First-principles data

Calculations on hafnium(10-11) [P6_3/mmc] on tin dioxide (101) [P4_2/mnm] with r2SCAN+rVV10 with HSE06 band edges (remark: this method failed a lab check: a barrier's change between two metals on one substrate) yield an E_c − E_F at the interface of -0.497 eV and an E_F − E_v at the interface of 3.35 eV.

With r2SCAN+rVV10 with HSE06 band edges, we obtain for the interface between gold(001) and zinc fluoride (110) an E_c − E_F at the interface of 1.36 eV.

Calculations on holmium monotelluride (100) [Fm-3m] on barium zirconate (100) [Pm-3m], coincidence cell 2 with r2SCAN+rVV10 with HSE06 band edges (remark: this method failed a lab check: a barrier's change between two metals on one substrate; 4f levels left out) yield an E_c − E_F at the interface of 0.518 eV and an E_F − E_v at the interface of 4.16 eV.

With r2SCAN with HSE06 band edges, we obtain for a copper contact to zinc sulfide (001) (remark: this method failed a lab check: a barrier's change between two contacts on one III–V crystal; this method failed a lab check: a barrier's change between two nitrides or other such compounds on Si or Ge) an E_c − E_F at the interface of 1.45 eV and an E_F − E_v at the interface of 1.91 eV. Experimentally, Cu on ZnS has a Schottky barrier for electrons of 1.75 eV (300 K, n-type; average where reported values spread).

With r2SCAN+rVV10 with HSE06 band edges, we obtain for a ruthenium(10-10) contact to ML tungsten disulfide (remark: this method failed a lab check: a barrier's change between two contacts, against spectra) an E_c − E_F at the interface of 0.901 eV and an E_F − E_v at the interface of 1.17 eV.

Calculations on Fm-3m Al(110) on R-3m RbNdSe2(10-14) with r2SCAN+rVV10 with HSE06 band edges (remark: this method failed a lab check: a barrier's change between two metals on one substrate; 4f levels left out) yield an E_c − E_F at the interface of 0.646 eV and an E_F − E_v at the interface of 1.86 eV.

Calculations on tantalum disulfide (0001) [P6_3/mmc] on cuprous oxide (111) [Pn-3m] with r2SCAN+rVV10 with HSE06 band edges (remark: this method failed a lab check: a barrier's change between two metals on one substrate) yield an E_c − E_F at the interface of 1.09 eV and an E_F − E_v at the interface of 0.858 eV.

Calculations on niobium(110) [Im-3m] on strontium fluoride (110) [Fm-3m], coincidence cell 2 with r2SCAN+rVV10 with HSE06 band edges (remark: this method failed a lab check: a barrier's change between two metals on one substrate) yield an E_c − E_F at the interface of 2.58 eV and an E_F − E_v at the interface of 6.49 eV.

With r2SCAN+rVV10 with HSE06 band edges, we obtain for monolayer GaS on HfN(100) (remark: the sheet didn't stay whole; this method failed a lab check: a barrier's change between two contacts, against spectra) an E_c − E_F at the interface of 0.501 eV and an E_F − E_v at the interface of 2.77 eV.

Calculations on aluminum diboride (10-12) [P6/mmm] on BiCuS2(001) [Pnma] with r2SCAN+rVV10 with HSE06 band edges (remark: this method failed a lab check: a barrier's change between two metals on one substrate) yield an E_c − E_F at the interface of 0.235 eV and an E_F − E_v at the interface of 0.967 eV.

With r2SCAN+rVV10 with HSE06 band edges, we obtain for Pm-3m YPd3(110) on F-43m BP(110) (remark: this method failed a lab check: a barrier's change between two metals on one substrate) an E_c − E_F at the interface of 1.35 eV and an E_F − E_v at the interface of 0.600 eV.

With r2SCAN+rVV10 with HSE06 band edges, we obtain for Fm-3m Ag(111) on Im-3 CoSb3(110), fit 2 (remark: this method failed a lab check: a barrier's change between two metals on one substrate) an E_c − E_F at the interface of 0.723 eV and an E_F − E_v at the interface of 0.0712 eV.

With r2SCAN+rVV10 with HSE06 band edges, we obtain for cobalt disilicide (110) [Fm-3m] on magnesium telluride (11-20) [P6_3mc] (remark: this method failed a lab check: a barrier's change between two metals on one substrate) an E_c − E_F at the interface of 1.57 eV and an E_F − E_v at the interface of 1.54 eV.

Calculations on a calcium contact to cadmium selenide (10-10) with r2SCAN with HSE06 band edges (remark: this method failed a lab check: a barrier's change between two contacts on one III–V crystal; this method failed a lab check: a barrier's change between two nitrides or other such compounds on Si or Ge) yield an E_c − E_F at the interface of -0.422 eV and an E_F − E_v at the interface of 1.84 eV.

Calculations on magnesium(0001) [P6_3/mmc] on Ca3PN(110) [Pm-3m] with r2SCAN+rVV10 with HSE06 band edges (remark: this method failed a lab check: a barrier's change between two metals on one substrate) yield an E_c − E_F at the interface of 1.44 eV and an E_F − E_v at the interface of 0.182 eV.

With r2SCAN+rVV10 with HSE06 band edges, we obtain for the interface between cobalt(0001) and calcium molybdate (001) an E_c − E_F at the interface of 0.703 eV.

Calculations on niobium nitride (100) [Fm-3m] on boron oxide (10-11) [P3_121], coincidence cell 2 with r2SCAN+rVV10 with HSE06 band edges (remark: this method failed a lab check: a barrier's change between two metals on one substrate) yield an E_c − E_F at the interface of 2.65 eV and an E_F − E_v at the interface of 5.86 eV.

With r2SCAN+rVV10 with HSE06 band edges, we obtain for P4/mbm Mo3B2(110) on F-43m CdSe(110), fit 2 (remark: this method failed a lab check: a barrier's change between two metals on one substrate) an E_c − E_F at the interface of 0.285 eV and an E_F − E_v at the interface of 1.11 eV.

Calculations on Pm-3m AuZn(110) on Pnma YF3(010) with r2SCAN+rVV10 with HSE06 band edges (remark: this method failed a lab check: a barrier's change between two metals on one substrate) yield an E_c − E_F at the interface of 3.58 eV and an E_F − E_v at the interface of 6.74 eV.

Calculations on indium(110) [I4/mmm] on HgCdO2(100) [C2/m] with r2SCAN+rVV10 with HSE06 band edges (remark: this method failed a lab check: a barrier's change between two metals on one substrate) yield an E_c − E_F at the interface of -0.0688 eV and an E_F − E_v at the interface of 1.92 eV.

Calculations on NiMnSb(100) [F-43m] on cadmium telluride (100) [F-43m] with r2SCAN+rVV10 with HSE06 band edges (remark: this method failed a lab check: a barrier's change between two metals on one substrate) yield an E_c − E_F at the interface of 0.747 eV and an E_F − E_v at the interface of 0.544 eV.

Calculations on silver(111) [Fm-3m] on rubidium telluride (111) [Fm-3m] with r2SCAN+rVV10 with HSE06 band edges (remark: this method failed a lab check: a barrier's change between two metals on one substrate) yield an E_c − E_F at the interface of 0.498 eV and an E_F − E_v at the interface of 2.02 eV.

Calculations on Fdd2 Y3Ge5(001) on C2/m Sc2Si2O7(110) with r2SCAN+rVV10 with HSE06 band edges (remark: this method failed a lab check: a barrier's change between two metals on one substrate) yield an E_c − E_F at the interface of 1.92 eV and an E_F − E_v at the interface of 4.47 eV.

Calculations on magnesium(10-10) [P6_3/mmc] on yttrium orthovanadate (110) [I4_1/amd] with r2SCAN+rVV10 with HSE06 band edges (remark: this method failed a lab check: a barrier's change between two metals on one substrate) yield an E_c − E_F at the interface of 0.290 eV and an E_F − E_v at the interface of 4.16 eV.